1. MnFe2Pt (I4/mmm, No. 139), aluminum-for-iron substitution, substituted fraction x = 1/18: PBEsol (remark: not the ground state) mean density of states in a window of roughly ±0.4 eV centred on E_F 1.115 states/eV per atom, degree of spin polarisation around E_F -0.61 %, total spin moment per cell 73.79 μ_B, highest spin moment of any atom 3.111 μ_B
2. YTaN2 (R-3m, No. 166), sulfur-for-nitrogen substitution, substituted fraction x = 1/14: optB88-vdW mean density of states in a window of roughly ±0.4 eV centred on E_F 0.340 states/eV per atom
3. Co3Ni2Cu2 (R3m, No. 160): MS-PBEl mean density of states in a window of roughly ±0.4 eV centred on E_F 0.793 states/eV per atom, degree of spin polarisation around E_F -61.81 %, highest spin moment of any atom 1.859 μ_B
4. HfRe3S4Te4 (R3m), neutral Hf interstitial, 24-atom cell: optB86b-vdW mean density of states in a window of roughly ±0.4 eV centred on E_F 0.414 states/eV per atom
5. Al5N2AsSb2 (Imm2): r2SCAN mean density of states in a window of roughly ±0.4 eV centred on E_F 0.203 states/eV per atom
6. Hf2PdNi3Al2 (P-4m2, No. 115): HISS mean density of states in a window of roughly ±0.4 eV centred on E_F 0.443 states/eV per atom
7. HfRh2Al5 (I4/mmm, No. 139): LAK mean density of states in a window of roughly ±0.4 eV centred on E_F 0.354 states/eV per atom
8. Ta3Mo5 (I4mm), V substituting for Ta (next to 8 Mo and 6 Ta), 1 in 12: HSE06 mean density of states in a window of roughly ±0.4 eV centred on E_F 0.437 states/eV per atom
9. MgIn2Ga (F222, No. 22): r2SCAN+D3(BJ) mean density of states in a window of roughly ±0.4 eV centred on E_F 0.366 states/eV per atom
10. inverse perovskite Yb3PbO, scandium-for-ytterbium substitution, Sc doping level: 16.7%: optB86b-vdW mean density of states in a window of roughly ±0.4 eV centred on E_F 0.466 states/eV per atom
11. BaMnGa2Ge (P2/m, No. 10), lead-for-germanium substitution, substituted fraction x = 1/6: PBEsol mean density of states in a window of roughly ±0.4 eV centred on E_F 0.388 states/eV per atom, degree of spin polarisation around E_F 4.35 %, total spin moment per cell 1.193 μ_B, highest spin moment of any atom 0.744 μ_B
12. La2O (P4/mmm, No. 123), nitrogen-for-oxygen substitution, substituted fraction x = 1/8: PBEsol mean density of states in a window of roughly ±0.4 eV centred on E_F 0.879 states/eV per atom
13. La2BiO2 (I4/mmm, No. 139), boron-for-oxygen substitution, B doping level: 10%: r2SCAN mean density of states in a window of roughly ±0.4 eV centred on E_F 0.210 states/eV per atom
14. Y2Co3Ge (R-3m): LDA (remark: doubtful: the cells may be in different spin or electronic states, so their differences needn't come from the stated change) mean density of states in a window of roughly ±0.4 eV centred on E_F 1.113 states/eV per atom
15. HfPd2Cu (Pmmn), Zr substituting for Hf, 1 in 8: r2SCAN+SOC mean density of states in a window of roughly ±0.4 eV centred on E_F 0.393 states/eV per atom
16. Heusler TiCo2Al, tantalum-for-cobalt substitution, Ta doping level: 12.5%: MVS mean density of states in a window of roughly ±0.4 eV centred on E_F 0.508 states/eV per atom, degree of spin polarisation around E_F 15.76 %, highest spin moment of any atom 1.064 μ_B
17. CoAlSi (F-43m, No. 216), neutral cobalt on the aluminum site, calculated in a cell of 24 atoms: rev-vdW-DF2 mean density of states in a window of roughly ±0.4 eV centred on E_F 0.596 states/eV per atom
18. MnGaGe (P4/nmm), Ag substituting for Mn, 1 in 8: LDA mean density of states in a window of roughly ±0.4 eV centred on E_F 0.666 states/eV per atom, degree of spin polarisation around E_F -30.64 %, highest spin moment of any atom 1.371 μ_B
19. V3Se (Pm-3n, No. 223): HSEsol mean density of states in a window of roughly ±0.4 eV centred on E_F 0.448 states/eV per atom
20. Ba5Pd2Bi (Fmmm), neutral Pd interstitial, 32-atom cell: r2SCAN mean density of states in a window of roughly ±0.4 eV centred on E_F 0.746 states/eV per atom
21. Mg3Ir2ZnSi2 (P3m1, No. 156), neutral magnesium on the iridium site (site 2 of 2), calculated in a cell of 32 atoms: TM mean density of states in a window of roughly ±0.4 eV centred on E_F 0.206 states/eV per atom
22. MgCuPI (Pmm2, No. 25), neutral copper on the phosphorus site, calculated in a cell of 32 atoms: LAK mean density of states in a window of roughly ±0.4 eV centred on E_F 0.372 states/eV per atom
23. Sc5Si3 (P63/mcm), Y substituting for Sc (15-fold site), 1 in 30: optB88-vdW mean density of states in a window of roughly ±0.4 eV centred on E_F 0.689 states/eV per atom
24. 2H-TaS2 (P63/mmc, No. 194), hafnium-for-tantalum substitution, substituted fraction x = 1/8: HSE06+D3(BJ) (remark: doubtful: the cells may differ in a second way, such as a distortion that only some of them made, so their differences needn't come from the stated change) mean density of states in a window of roughly ±0.4 eV centred on E_F 0.367 states/eV per atom
25. Mo2CoAl9 (P1, No. 1), neutral aluminum on the molybdenum site (next to 9 Al and 3 Co), calculated in a cell of 36 atoms: r2SCAN mean density of states in a window of roughly ±0.4 eV centred on E_F 0.305 states/eV per atom, degree of spin polarisation around E_F -18.42 %, total spin moment per cell 3.924 μ_B, highest spin moment of any atom 1.151 μ_B
26. SrMgAu2Ga2 (P-3m1, No. 164): N12 (remark: doubtful) mean density of states in a window of roughly ±0.4 eV centred on E_F 0.407 states/eV per atom
27. Sn2Si2CGe3 (Cmm2, No. 35): PBEsol mean density of states in a window of roughly ±0.4 eV centred on E_F 0.062 states/eV per atom, G_H 50.33 GPa, Young's modulus (Voigt–Reuss–Hill average) 124.5 GPa, ν_H 0.237, empirically estimated Vickers hardness 7.600 GPa
28. Ca5Ge3 (I4/mcm), neutral Ge interstitial, 32-atom cell: PBEsol (remark: doubtful: the average over energy may be far from the value at the Fermi level itself, and can even change the other way) mean density of states in a window of roughly ±0.4 eV centred on E_F 0.411 states/eV per atom
29. RuNiGaAl (Pmmm, No. 47), silicon-for-aluminum substitution, substituted fraction x = 1/8: HISS mean density of states in a window of roughly ±0.4 eV centred on E_F 0.180 states/eV per atom
30. Sr3Cu2O5 (Immm, No. 71), fluorine-for-oxygen substitution (site 2 of 3), substituted fraction x = 1/25: r2SCAN+D4 mean density of states in a window of roughly ±0.4 eV centred on E_F 0.191 states/eV per atom
31. MgHf2Pd9 (P4/mmm, No. 123): HISS mean density of states in a window of roughly ±0.4 eV centred on E_F 0.223 states/eV per atom
32. PtCu6Zn (P4/mmm, No. 123), neutral missing copper atom (site 2 of 2), calculated in a cell of 32 atoms: PBEsol mean density of states in a window of roughly ±0.4 eV centred on E_F 0.301 states/eV per atom